DFT-r2SCAN predicts that a Si–C defect pair (SiHf–CO) in HfZrO₄ in Pc, monoclinic (polar orthorhombic polymorph, (001) planes occupied alternately by hafnium and zirconium, defect of net charge +2 at the oxygen position 2.12 to 2.24 Å from 2 Hf and 2.15 to 2.26 Å from 2 Zr) (remark: such values missed their lab check, which had only other elements) has an initial-state Zr 3d core-level binding energy shift relative to the pristine crystal for an atom 2.8 Å from the defect center of -0.05 eV, an initial-state Hf 4f core-level binding energy shift relative to the pristine crystal for an atom 3.0 Å from the defect center of 0.26 eV, an initial-state Zr 3d core-level binding energy shift relative to the pristine crystal for an atom 3.3 Å from the defect center of 0.12 eV, an initial-state Zr 3d core-level binding energy shift relative to the pristine crystal for an atom 3.5 Å from the defect center of 0.28 eV, an initial-state Zr 3d core-level binding energy shift relative to the pristine crystal for an atom 3.6 Å from the defect center of 0.58 eV and an initial-state Hf 4f core-level binding energy shift relative to the pristine crystal for an atom 3.7 Å from the defect center of 0.47 eV.

DFT-r2SCAN gives P on Si's site next to a vacancy of O in ZrSiO4 in I41/amd (charge +1) (remark: such values missed their lab check, which had only other elements) an initial-state Zr 3d core-level binding energy shift relative to the pristine crystal for an atom 2.6 Å from the defect center of 0.39 eV, an initial-state Zr 3d core-level binding energy shift relative to the pristine crystal for an atom 2.8 Å from the defect center of 0.53 eV and an initial-state Zr 3d core-level binding energy shift relative to the pristine crystal for an atom 3.6 Å from the defect center of 0.29 eV.